We ran r2SCAN on TiMnIrRu (space group P4/nmm) and found that its electronic density of states near the Fermi level (within about 0.4 eV) is 0.586 states/eV per atom, its degree of spin polarisation around EF is 70.21 %, its largest on-site spin moment is 3.900 μB and its energy relative to the F-43m ordering is 0.913 meV atom⁻¹.
We ran rev-vdW-DF2 on Ru2In3Pb (space group Pmmm) and found that its electronic density of states near the Fermi level (within about 0.4 eV) is 0.591 states/eV per atom.
When Sc4Ru3Pd (space group I41/amd) is calculated with r2SCAN, the electronic density of states near the Fermi level (within about 0.4 eV) is 0.543 states/eV per atom.
When Co2AlSn (space group P4/mmm) (P4/mmm chemical order, 67% hetero-pairs) is calculated with r2SCAN, the electronic density of states near the Fermi level (within about 0.4 eV) is 0.297 states/eV per atom, the degree of spin polarisation around EF is 21.68 % and the largest on-site spin moment is 0.820 μB.